Simulation summary

We ran DFT-PBEsol on TiWC (I-4m2) and found that its bulk resistivity at room temperature is 45.1 micro-ohm cm.
In experiments on unstrained Ta2C (P-3m1), the resistivity is 49 μΩ cm (293 K). When anti-CdI2-type Ta2C (-3.6% isotropic strain within the (0001) plane) is calculated with DFT-PBEsol, the bulk resistivity at room temperature is 12.7 micro-ohm cm.